Simulation summary

r2SCAN+rVV10 run on Ta3S (P4/nmm) finished: cell volume per atom = 17.2 Å^3/atom
G0W0 with spin-orbit coupling run on LuAlO3 (R3c) finished: calculated band gap = 7.89 eV
GGA-PBEsol run on ScNi4Si(100) slab (Cmmm, orthorhombic), NM calculation finished: WF = 4.43 eV
the study of a defect (r2SCAN, along one configuration coordinate) run on delafossite CuScO2 (R-3m, rhombohedral), substitutional nitrogen on the oxygen site finished: room-temperature spectral width of the acceptor emission = 0.45 eV, Huang–Rhys parameter S of the defect center = 6.8
r2SCAN meta-GGA run on MgPt (P63/mmc, hexagonal) finished: net magnetic moment μ = 0.00 μB/atom
r2SCAN+rVV10 run on YSc2In3Se6 (P63/mcm, hexagonal) finished: cell volume per atom = 25.9 Å^3/atom
r2SCAN+rVV10 run on PbSiO4 (I41/amd, tetragonal) finished: formation energy from the elements = -1.93 eV atom⁻¹
r2SCAN meta-GGA run on Ti2AuC (P-3m1, trigonal) finished: D_calc = 8.96 g cm⁻³, energy above the convex hull of competing phases = 83 meV/atom, atomization energy per atom = 5.78 eV atom⁻¹, DOS(EF) = 0.41 per eV per atom
r2SCAN meta-GGA run on Mo6Cu3Zn2Al13 (Pmmm, orthorhombic) finished: cell volume per atom = 14.4 Å^3/atom
r2SCAN meta-GGA run on NbGe2 (Fddd, orthorhombic) finished: D_calc = 8.08 g cm⁻³, energy above the convex hull of competing phases = 38 meV/atom, atomization energy per atom = 5.01 eV atom⁻¹, DOS(EF) = 0.34 per eV per atom [expt.: NbGe2 (CrSi2 type, P6222): density = 8.295 g/cm³ (X-ray density)]
r2SCAN meta-GGA run on PbCu12Zn6Ge5S24 (C2, monoclinic), gap: own, wavelength: 589, thickness: 500 finished: calculated optical absorption edge minus bandgap = 0.06 eV, calculated Kane energy EP of the lowest direct interband transition = 0.51 eV, refractive index n (λ = 589 nm) = 2.98, Δn(589 nm) = 0.072
r2SCAN meta-GGA run on HfTi2AlN(011) slab (Cmcm, orthorhombic) finished: WF = 3.75 eV